Calculated properties

a-InGaZnO4 at a low density of 4.75 g/cm³, O atom (bonded to 1 In, 1 Ga and 2 Zn at 1.87 to 2.26 Å), melt-quench model no. 8, without defects by HSE06 on r2SCAN geometries (remark: such values missed their lab check; a learned potential made the glass) => quadrupole coupling C_Q of ¹⁷O -4.27 MHz
α-cristobalite SiO2(101) with 4.9 single silanols per nm², etch step (*O)3SiBr + HF(g) → (*O)3SiF + HBr(g) (HF replacing Br), 1.63 nm² cell by r2SCAN+rVV10 (remark: so low a frequency is only rough) => lower bound on the transition state's imaginary frequency 189 cm-1
interstitial H near the interface of amorphous Al2O3 on amorphous InGa3Zn2O8, 0.6 Å into the amorphous Al2O3 from interface 1, bonded to 1 O at charge +1, bonded to 2 O at charge -1 by DFT-HSE06 (remark: one site in one model; one charge is only metastable; the H stays a proton, with its electrons on the stack's own atoms; this method missed its lab check) => transition level above valence band of amorphous Al2O3 (+1/-1) 3.33 eV, transition level below conduction band of amorphous Al2O3 (+1/-1) 2.10 eV
sphalerite-structure AlN:(Zn,V) with 25 at.% Zn and 12.5 at.% V relative to all cations, fully relaxed, single Al30Zn12V6N48 SQS by r2SCAN+rVV10 (remark: the same calculation in HSE06 missed its lab check) => computed band gap (counting any defect levels) 0.5 eV